First-principles data

PW6B95-D3(BJ)//ωB97X-D3(BJ) gives the reactant complex of the gas-phase ligand exchange Cu(acac)2 + SiCl4 → Cu(acac)Cl + SiCl3OC(CH3)(CHC(CH3)(O)) (doublet; acac: acetylacetonate) (remark: not checked against measurements) an enthalpy change from the free reactants at 298 K of -24.7 kJ mol⁻¹.
PW6B95-D3(BJ)//ωB97X-D3(BJ) predicts that the precursor complex in the gas-phase ligand metathesis of Nb(CH3)3Cl2 with SiH3N(CH3)2 yielding Nb(N(CH3)2)(CH3)3Cl and SiH3Cl (multiplicity = 1) (remark: not checked against measurements) has an enthalpy change from the free reactants at 298 K of -12.3 kJ mol⁻¹.
PW6B95-D3(BJ)//ωB97X-D3(BJ) predicts that the product-complex minimum on the gas-phase potential energy surface for the protolysis Si(NH2)(OCH3)3 + NH3 → Si(NH2)2(OCH3)2 + CH3OH (multiplicity = 1) (remark: not checked against measurements) has an enthalpy change from the free reactants at 298 K of 19.4 kJ mol⁻¹.
PW6B95-D3(BJ)//ωB97X-D3(BJ) gives the initial complex formed between IrH(PF3)4 and SiH2 in the gas phase en route to the insertion product Ir(SiH3)(PF3)4 (multiplicity = 1) (remark: not checked against measurements) an enthalpy change from the free reactants at 298 K of -71.3 kJ mol⁻¹.
PBE0-D3(BJ)//ωB97X-D3(BJ) gives the product complex of the gas-phase protolysis Ru(MeCp)2 + HI → Ru(MeCp)I + MeCpH (singlet; MeCpH: 1-methylcyclopentadiene) (remark: not checked against measurements) an enthalpy change from the free reactants at 298 K of 0.1 kJ mol⁻¹.
PBE0-D3(BJ)//ωB97X-D3(BJ) gives the prereaction complex for gas-phase formation of RuH(PH2)(CO)4 from Ru(CO)4 and PH3 by oxidative addition (OA) (multiplicity = 1) (remark: not checked against measurements) an enthalpy change from the free reactants at 298 K of -131.4 kJ mol⁻¹.
PW6B95-D3(BJ)//ωB97X-D3(BJ) predicts that the reactant complex of the gas-phase abstraction Ir(EtCp)(CO)2 + Cl → Ir(cyclo[C(CH2CH2)CHCHCHCH])(CO)2 + HCl (doublet state) (remark: not checked against measurements) has an enthalpy change from the free reactants at 298 K of -138.9 kJ mol⁻¹.
ωB97M-V//ωB97X-D3(BJ) predicts that the encounter complex for gas-phase conversion of NiCl2 and SiH2Cl2 into NiHCl and SiHCl3 by ligand exchange (on the triplet surface) (remark: not checked against measurements) has an enthalpy change from the free reactants at 298 K of -41.3 kJ mol⁻¹.